First-principles data

Cs2GePb (No. 120) was studied in r2SCAN, where its ΔH_f equals -0.34 eV per atom. Within r2SCAN+U, Mn2HF3 (Cmcm) is found to have a ΔH_f of -2.18 eV per atom. NaPS2 (No. 9) was studied in r2SCAN+rVV10, where its ΔH_f equals -0.72 eV per atom. Ba5Co2N4 (No. 130) was studied in r2SCAN, where its ΔH_f equals -0.58 eV per atom.